crystal & symmetry & case & theory & isomer shift at Ru nuclei with respect to a metallic Ru absorber [mm/s] & quadrupolar coupling constant at the Ru nucleus [mm/s] & zz component of the Ru electric-field-gradient tensor in its principal axis system [×10²¹ V/m²] & EFG asymmetry parameter η at the Ru site \\
\hline
Y2RuIrGa4 & Amm2 & 99Ru Mössbauer spectrum & r2SCAN & -0.27 & -0.20 & -2.53 & 0.60 \\